Simulation summary

* GeAs2O7 (Pnn2): r2SCAN+rVV10 density-of-states mass of the electrons 0.41 mₑ, density-of-states mass of the holes 13.87 mₑ, electrons' least distance to the next band, among the states near their edge 1.59 eV, electron mass in the lightest direction 0.39 mₑ, electron mass in the heaviest direction 0.46 mₑ, distance from the electrons' edge to the other spin's 0.00 eV
* Rh2Mn2Sb (P-4m2), (115) surface: RPBE adsorption energy of O by RPBE -0.28 eV, adsorption energy of CO by RPBE -1.13 eV, adsorption energy of O less that of CO by RPBE 0.86 eV
* W2HfO6 (Pnma): DFT (r2SCAN) shear modulus 87 GPa, Young's modulus 228 GPa
* LiCa7Mg15GaO24 (P3m1): PBE0 net moment 0.00 μB per atom
* Cr2Sr5O7 (Immm), (001) surface: DFT (r2SCAN) surface energy 0.72 J/m²
* Pd9Co4Fe3V2 (P4/mmm): DFT (r2SCAN) (remark: the magnetic order is undecided) largest atomic moment 3.06 μB, magnetisation 0.71 T, size of the spin polarisation at Fermi level 54 %, lead of parallel spins over the best other order 4 meV per magnetic atom
* ThTl2Te3 (P2_1/m), (101) surface: r2SCAN+rVV10 (remark: perhaps lowered by a distortion) surface energy 0.34 J/m²
* K2Cr4O13 (potassium tetrachromate) (P2_1/c): DFT (r2SCAN) shear modulus 8 GPa, Young's modulus 20 GPa